Calculated properties

We ran HSE06 on a complex of substitutional magnesium on the zinc site and substitutional silver on the zinc site in ZnO (charge +1, spin 1, about C1 symmetry, nucleus: Ag with 4 O at 2.08 to 2.13 Å, part of the defect and with the most spin) and found that its local spin population from Voronoi analysis is 0.605 electrons, its s-orbital spin population in the atom's PAW sphere is -0.013 electrons, its PAW-sphere p spin population of the atom is 0.010 electrons, its integrated d spin density inside the atomic PAW sphere is 0.587 electrons and its f component of the site's PAW-sphere spin magnetisation is 0.001 electrons.

We ran HSE06 on Fe on Si's site in 3C-SiC in F-43m (3C polytype, charge -1, spin 5/2, about Td symmetry, nucleus: Si with 4 C at 1.85 to 1.89 Å, 3.08 Å from the atom with the most spin, mean of 12 alike) and found that its local spin population from Voronoi analysis is 0.020 electrons, its s-orbital spin population in the atom's PAW sphere is 0.002 electrons, its PAW-sphere p spin population of the atom is 0.004 electrons and its integrated d spin density inside the atomic PAW sphere is 0.006 electrons.